DFT results

* dangling bond of Ge3≡Ge• type near the Ge(110)/GeO2 interface, 0.9 Å into the Ge from interface 1, total charge 0, reaction: Ge• + H2 → Ge-H + H: DFT (r2SCAN) (remark: one path at one site in one model; the released atom ends up bonded, not free; may include a change elsewhere in the stack; not checked against measurements) initial-state energy on the reaction path, measured from the bare neutral dangling bond and isolated H2 0.05 eV, transition-state energy relative to the isolated neutral dangling bond and gas-phase H2 0.83 eV, EFS − E(DB⁰) − E(H2, gas) 0.17 eV
* a C dangling bond (backed by three Si) near the interface of SiO2 on the polar faces of 4H-SiC (model 4), 0.7 Å into the 4H-SiC from interface 2, the C face, (000-1), of 4H-SiC against SiO2, total charge 0, reaction: C• + H2 → C-H + H: HISS (remark: one path at one site in one model; the same calculation in HSE06 missed its lab check) initial-state energy on the reaction path, measured from the bare neutral dangling bond and isolated H2 0.05 eV, transition-state energy relative to the isolated neutral dangling bond and gas-phase H2 0.54 eV, EFS − E(DB⁰) − E(H2, gas) 0.10 eV, E(separated products) − E(separated reactants) 0.05 eV